r2SCAN+U+rVV10 run on K2MoCl6 [#12] finished: mean Bader charge (K) = 0.88 e, mean Bader charge (Mo) = 2.00 e, mean Bader charge (Cl) = -0.63 e